Simulation summary

Formula; Symmetry; Case; Method; Remark; Result
germanium-doped wurtzite ZnO (2.08% of the cation sites) with 2.08% compensating cation vacancies; -; single-domain, fully relaxed Zn46GeO48 supercell, one special quasi-random structure; LDA; the same calculation in r2SCAN+rVV10 missed its lab check; "33 component of the piezoelectric strain tensor d 12.1 pm/V; 31 component of the piezoelectric strain tensor d -6.2 pm/V; 15 component of the piezoelectric strain tensor d -14.3 pm/V; effective thin-film piezoelectric constant d33,f, clamped in plane, along c 5.81 pm/V"
amorphous oxide of Ga and Zn in the atomic ratio 1:2; -; "O atom (bonded to 4 Zn; 3.83 Å from the defect) at an O vacancy holding one H (charge -1; as H on metal; the missing O was bonded to 3 Ga; nearest metals Ga at 1.5 Å, Ga at 1.9 Å, Ga at 2.0 Å, Zn at 2.5 Å and Zn at 3.4 Å)"; LAK on r2SCAN geometries; "such values missed their lab check; a learned potential made the glass; it may ionize in a larger cell; metals trap two of the electrons, and in HSE06 such forms are almost never as stable as charge +1"; ¹⁷O quadrupolar coupling constant C_Q -0.70 MHz
F-terminated Si(100)-(2×1) (one F per dimer atom); -; etch step (*Si)2(*SiF)SiF + H2O(g) → (*Si)2SiF(OH) + *SiHF (H2O breaking the Si-Si dimer bond), simulation box with 1.18 nm² in-plane area; r2SCAN+rVV10; not checked against measurements; reactant adsorption energy (negative if bound) -0.61 eV
zircon-type HfSiO4; -; Si-vacancy pair (Si_Hf–V_Hf), charge -4, C2 symmetry, atom: the defect's Si, with 4 O as neighbours; r²SCAN; -; "largest eigenvalue of the on-site force-constant matrix (all other atoms held fixed) 59.8 eV/Å²; on-site force constant along the intermediate principal axis (all other atoms fixed) 43.7 eV/Å²; smallest eigenvalue of the on-site force-constant matrix with all other atoms held fixed 31.7 eV/Å²"
amorphous oxide of Ga and Zn in the atomic ratio 5:1; -; "O atom (bonded to 3 Ga; 3.36 Å from the defect) at interstitial H (charge -1; as a hydroxyl; nearest metals Ga at 2.3 Å, Ga at 2.6 Å, Ga at 2.7 Å, Zn at 3.0 Å and Ga at 3.2 Å)"; r²SCAN; "such values missed their lab check; a learned potential made the glass; metals trap two of the electrons; includes a lasting rearrangement of the glass; the sign means little, as η is near 1"; "¹⁷O quadrupolar coupling constant C_Q -4.19 MHz; η (EFG) 0.98"
gas-phase dissociation AsMe2(OiPr)⁻ → AsMe(OiPr) + CH3⁻; -; -; ωB97M-V//ωB97X-D3(BJ); "not checked against measurements; the ion is at best metastable"; energy of dissociation at 0 K 1.98 eV
RuTi; Pm-3m, No. 221; Sn diffusing by the vacancy mechanism, substitutional on the Ru site, paired with V_Ru; r²SCAN; "not checked against measurements; a structure wasn't relaxed in its final electronic state; an upper bound; activation energies built on it missed their lab check"; "E_m (3D) 4.29 eV; maximum saddle-point energy of the dopant-moving jumps, with the lowest dopant–vacancy pair as zero 1.48 eV"
F on N's site near the interface of SiO2 on the polar faces of GaN; -; 3.2 Å into the GaN from interface 1, the Ga face, (0001), of GaN against SiO2; r²SCAN; "one site in one model; shallow levels aren't counted"; "equilibrium trap charge state with the Fermi level at E_v of GaN 2 e; most stable defect charge when the Fermi energy is at the bottom of the GaN conduction band 0.00 e"
additional rhodium atom in the amorphous MgSiO3 matrix; -; for q = -1, averaged over cells with only the lowest-energy site of each counted; r²SCAN; "this method missed its lab check; a learned potential made the glass"; shortest interatomic distance from Rh 2.04 angstrom
Mo(C6H6) adsorbed on O-precovered Mo(321) with 16.2 O atoms per nm²; -; slab area 1.11 × 10⁻¹⁴ cm² per cell; r2SCAN+rVV10//rev-vdW-DF2; "the same calculation in rev-vdW-DF2 missed its lab check on clean surfaces; an adsorbed state may be short-lived"; formation energy referenced to solid Mo and gas-phase CH4 and H2 5.54 eV
rutile MgF2; P42/mnm; Pb on Mg's site; DD-RSH-CAM; a charge may not be stable; photoluminescence linewidth at 300 K for recombination of a conduction-band electron with the defect in charge state +1 0.97 eV
a shorted capacitor of polar (Pca21) Hf0.5Zr0.5O2 (111) between Pt(111) electrodes; -; 6 cation planes thick, ordered alloy, fcc Pt strained to fit the film, abrupt single-domain model, polarization counted from cubic fluorite, with 1/2 H added for each outermost cation at its top interface, polarized away from the top interface, at the interface that the polarization points toward; r2SCAN+rVV10; not checked against measurements; "d_int (last cation plane of the film to first plane of the electrode) 2.73 angstrom; buckling of the first electrode layer 0.35 angstrom; Bader charge per unit area of the electrode half nearer the interface -1.74 e/nm²; mean Bader charge on the outermost oxygen atoms of the film -1.23 e; maximum protrusion of film oxygen beyond the film's outermost cations 0.81 angstrom"
the gas-phase ligand exchange CuI + AlH(CH3)2 → CuH + Al(CH3)2I; -; -; PBE0-D3(BJ)//ωB97X-D3(BJ); not checked against measurements; reaction enthalpy ΔH_r (298 K) 0.4 kJ mol⁻¹
Pb2ZrTiO6; R3m; Rh on Pb's site, on the 3a site with 9 O neighbours at a mean 2.77 Å, with the pure elements as reservoirs; HSE; "a hybrid suits this metal reservoir poorly; not checked against measurements"; "formation energy with the Fermi level at midgap 1.76 eV; defect charge state q (E_F at midgap) -1 e; defect formation energy at the valence band maximum (q = +4) -0.67 eV; defect formation energy at the valence band maximum (q = +3) -0.33 eV; defect formation energy at the valence band maximum (q = +2) 0.09 eV; defect formation energy at the valence band maximum (q = +1) 0.55 eV"
ZrSiO4; I41/amd, No. 141; F-P pair (F_O–P_Si), most favourable atomic arrangement for each defect charge; HSE; "the pair may not be bound; not checked against measurements"; "minimum principal component of the elastic dipole tensor, charge state +2, Fermi level at the valence band maximum (positive for expansion) -0.2 eV; intermediate principal value of the elastic dipole tensor (positive = expansive) for charge state +2, Fermi level at the VBM 1.2 eV; elastic dipole tensor, max. principal value (q = +2, E_F at VBM, > 0 for expansion) 5.1 eV"
product complex of the gas-phase abstraction Cu(P(CH3)3)(acac) + O → Cu(P(CH2)(CH3)2)(acac) + OH; -; "triplet; acac: acetylacetonate"; PBE0-D3(BJ)//ωB97X-D3(BJ); not checked against measurements; H − H(separated reactants) at 298 K -203.9 kJ mol⁻¹
amorphous Al2O3 with fluorine, reconstructed; -; one impact of a neutral 35 eV Ar atom, incidence: normal, impact parameters: 1.32 Å (F, 0.7 Å above origin) and 1.45 Å (Al, 0.5 Å below origin), slab temperature: 0 K, depth origin: topmost host atom, positive downward; r2SCAN molecular dynamics; "one trajectory, not a mean; a learned potential made the glass"; "distance of the incident particle from the nearest target atom 32 fs into the simulation 1.68 angstrom; distance of the incident particle from the nearest target atom 34.8 fs into the simulation 1.75 angstrom; distance of the incident particle from the nearest target atom 58.1 fs into the simulation 2.13 angstrom; distance of the incident particle from the nearest target atom 90.7 fs into the simulation 2.06 angstrom; distance of the incident particle from the nearest target atom 131.7 fs into the simulation 2.89 angstrom; distance of the incident particle from the nearest target atom 165.2 fs into the simulation 3.46 angstrom"
additional antimony atom in the amorphous Si3N4 matrix; -; charge state +2, E_F at midgap, averaged over the lowest-energy site of each cell; PBEsol on r2SCAN geometries; "not checked against measurements; a learned potential made the glass; the guest binds to a flaw of the glass in some cells; this method may prefer other sites"; dissolution energy with respect to a free Sb atom 0.40 eV
Al on a Si site at the Si-terminated NiSi2(111)/N-terminated TiN(111) coincidence interface; -; one solute per 0.88 nm² of interface, lattice-matched at 7:12 surface cells with a 10.9° twist, mismatch strain of -2.8% and -2.8% taken up by TiN; RPBE; "the same calculation in r2SCAN missed its lab check; an idealized interface, with no sites tried inside the TiN; the conductor would break within itself first; the fracture surfaces are metastable"; Rice-Wang ΔW_sep per solute, solute retained on the cleaved TiN surface (< 0 embrittling) 0.00 eV
decomposition of adsorbed Ti(cyclo[CCHCHCHCHCH])(C6H6) to adsorbed Ti(C6H6) and adsorbed cyclo[CCHCHCHCHCH] on the Si/Ti termination of Ti5Si3(0001); -; -; harmonic transition-state theory on RPBE//rev-vdW-DF2; "the program warned about an electronic state; a much lower path may exist"; "log10(k_1/s⁻¹), forward step, T = 200 °C 1.3; log10(k_1/s⁻¹), forward step, T = 300 °C 3.3; log10(k_1/s⁻¹), forward step, T = 400 °C 4.8; lg(k_rev/s⁻¹) at 300 °C, site-normalised, unit coverages 4.1"
clean TiN(100) surface; -; "surface Ti atom (bonded to 5 N, and to Se of the adsorbate; 0.1 Å below the adsorbate-free surface's top heavy atom) beside intact adsorbed H2Se, adsorbed at an areal density of 0.86/nm²"; r2SCAN ΔSCF on r2SCAN+rVV10 geometries; its lab check passed, but had no case like this; "Ti 2p3/2 relative binding energy (substrate line set to zero) 0.06 eV; initial-state Ti 2p3/2 chemical shift referenced to the substrate signal 0.13 eV; final-state component of the Ti 2p3/2 CLS (referenced to the substrate line) -0.07 eV"
(101) surface of α-cristobalite SiO2 with a single-silanol density of 4.9 nm⁻²; -; etch step (*NH)SiF2(CH3) + HF(g) → *NH2 + SiF3(CH3)(g) (HF breaking the last Si-N back bond), simulation box with 1.63 nm² in-plane area; HSE06-D3(BJ)//r2SCAN+rVV10; -; "theoretical band gap of the thin slab before the reaction step, including surface states 6.91 eV; E_HOMO (slab, before reaction, vs. vacuum) -8.00 eV; position of the slab's lowest empty level prior to reaction, with the vacuum level set to zero -1.09 eV; theoretical electronic band gap of the thin slab model at the end of the step, including surface states, with any evolved gas removed 6.21 eV; highest occupied eigenvalue of the reacted slab, referenced to the vacuum level, with no gas-phase products present -7.47 eV; lowest unoccupied orbital energy ε_LUMO of the slab relative to E_vac (post-step, any volatile product removed) -1.26 eV"
amorphous oxide of In and Ga in the atomic ratio 1:2; -; O atom (neighbours Ga at 1.82 Å (which has 4 O), Ga at 1.93 Å (5 O), Ga at 2.01 Å (5 O)), melt-quench model no. 5, without defects, 1 eV smearing, energy calibration from the experimental ZnO peak position; LAK with a full core hole on r2SCAN geometries; "not checked against measurements; a learned potential made the glass"; "O K-edge σ_abs at peak 1 of 2 1.22 Mb; O K-edge XANES peak height (absolute cross section, 2nd of 2 peaks) 0.69 Mb"
monoclinic ZrO2; -; Cl substituting for O, O site, CN = 3 (Zr), d_avg = 2.09 Å, M = 1 μB (q = +2), 0 μB (q = +1); r²SCAN; "one charge is never the lowest (negative U); one charge would lose its carrier to a band"; "configuration coordinate displacement ΔQ for the +2/+1 transition 2.59 amu^½ Å; maximum atomic displacement between charge states +2 and +1 0.25 angstrom"
(0001)-oriented wurtzite ZnO between short-circuited (110)-oriented WSi2 electrodes; -; 8 cation planes thick, tetragonal WSi2 strained to fit the film, abrupt single-domain model, at the interface that the polarization points away from; r2SCAN+rVV10; "not checked against measurements; the electrode is strained by up to 5.8%"; "N_contacts/A for O(film)–Si(electrode) 4.8 per nm²; shortest O(film)–Si(electrode) distance 1.75 angstrom; mean separation of film O and electrode Si atoms in contact across the interface 1.76 angstrom; N_contacts/A for O(film)–W(electrode) 4.8 per nm²; shortest O(film)–W(electrode) distance 2.32 angstrom; mean separation of film O and electrode W atoms in contact across the interface 2.36 angstrom"
Zr-doped InGaZnO4 (R3m, 4% of Zn sites, 4.9×10²⁰ cm⁻³); -; layered Ga/Zn ordering, periodically repeated neutral impurities, r2SCAN lattice of the pure host crystal, spin-orbit coupling not included; r²SCAN; the same calculation in HSE06 missed its lab check; "optical bandgap increase with E_F raised rigidly in the undoped host bands to give the same electron count 1.141 eV; m*_opt (undoped host, rigid bands, same electron concentration) 0.415 mₑ; rigid-band unscreened plasma energy of the pristine host at equal electron density 1.81 eV"
bixbyite In2O3; Ia-3, No. 206; Au substituting for In, charge +1, spin 1/2, on the In site with 6 O at a mean 2.18 Å, about Ci symmetry, nucleus: In with 6 O at 2.12 to 2.27 Å, 3.38 Å from the atom with the most spin, mean of 2 alike; r2SCAN on HSE06 geometries; "this charge is never the stable one; the isotropic part lacks core polarization"; "isotropic part of the ¹¹⁵In hyperfine interaction -47.2 MHz; axial hyperfine parameter b for indium-115 (with A∥ = a + 2b) 1.21 MHz"
amorphous oxide of Ga and Zn in the atomic ratio 1:1; -; O atom (bonded to 1 Ga and 2 Zn at 1.83 to 1.91 Å), undefected host, quenched structure no. 3; r²SCAN; "such values missed their lab check; a learned potential made the glass"; "¹⁷O quadrupolar coupling constant C_Q 6.11 MHz; η (EFG) 0.54"
shorted metal-ferroelectric-metal structure of Pca2_1 Hf0.5Zr0.5O2(001) with Ti-terminated TiN(111) as top and bottom electrodes; -; 8 cation planes thick, ordered alloy, rock-salt TiN strained to the film, abrupt single-domain model, polarization relative to cubic fluorite, Nb in place of the metal of the electrode's first plane at the top interface, polarized toward the top interface; PBEsol on r2SCAN+rVV10 geometries; not checked against measurements; out-of-plane internal field E_int in the film (positive if parallel to the polarization) 4.3 MV/cm
BN; F-43m, No. 216; C-C pair (C_N–C_N), q = +1, S = 1/2, approximately C_2v symmetry; DD-PBE0 on HSE06 geometries; -; "summed spin population Σρ(B) 0.12 electrons; summed spin population Σρ(C) 0.32 electrons; summed spin population Σρ(N) 0.56 electrons"
CHOH* dissociation into CH* and OH* on Rh(100); -; -; harmonic transition-state theory on r2SCAN+rVV10//rev-vdW-DF2; the same calculation in rev-vdW-DF2 missed its lab check on barriers; "log10(k_1/s⁻¹), forward step, T = 200 °C 9.3; log10(k_1/s⁻¹), forward step, T = 300 °C 9.8; log10(k_1/s⁻¹), forward step, T = 400 °C 10.2; lg(k_rev/s⁻¹) at 300 °C, site-normalised, unit coverages -0.3"
amorphous multicomponent oxide with In, Ga and Zn cations in a mole ratio of 1:3:2; -; "O atom (neighbours Zn at 1.89 Å (which has 3 O), Zn at 1.96 Å (4 O), Zn at 2.00 Å (4 O), Zn at 2.10 Å (4 O); 2.46 Å from the defect) at an O vacancy (charge +2; the missing O was bonded to 1 In, 1 Ga and 2 Zn; nearest metals Ga at 1.9 Å, Zn at 2.3 Å, Zn at 2.3 Å, In at 2.8 Å and Zn at 3.4 Å)"; r²SCAN; "not checked against measurements; a learned potential made the glass; without the cell's charged background, about 0.2 eV higher per unit of positive charge; with the core hole its sign may differ"; "initial-state ΔBE(O 1s) vs. the O mean in the defect-free film 0.14 eV; ΔE_B(O 1s, initial state) with respect to the same site in the defect-free cell 0.80 eV"